First-principles data

Q: What does LDA give for a bilayer of GaSe-type Ga2SeTe (Se-Ga-Ga-Te from the bottom) in AbbA AccA stacking (atomic planes listed from the bottom, A/B/C for anions and a/b/c for cations) (remark: not checked against measurements)?
A: The energy relative to AbbA BaaB stacking is 67.64 meV per unit cell, the interlayer spacing between the facing atomic planes is 3.986 Å and the electrostatic potential step (vacuum above minus below) is 635.0 mV.